{"formula": "LaZnIn3", "sg": "I4mm, #107", "xc": "r²SCAN", "minimum Zn–In interatomic distance [Å]": 2.55, "minimum La–In interatomic distance [Å]": 3.50}
{"formula": "VW2Te2Se4", "sg": "P3m1", "xc": "r²SCAN+rVV10", "minimum W–Se interatomic distance [Å]": 2.55, "minimum V–Te interatomic distance [Å]": 2.66}